First-principles data

r²SCAN+rVV10 gives BaCa3Se4 (P4/mmm) a modulus of rigidity of 30.9 GPa, a Young's modulus of elasticity of 76.4 GPa, a Poisson ratio of 0.24, a ρ_calc of 4.13 g/cm^3, a bulk modulus B of 48.5 GPa and an A^U of 0.64.

r2SCAN gives Hf4AuC2Bi (P-6m2) a modulus of rigidity of 61.4 GPa, a Young's modulus of elasticity of 162 GPa, a Poisson ratio of 0.32, a ρ_calc of 13.8 g/cm^3, a bulk modulus B of 152 GPa and an A^U of 0.44.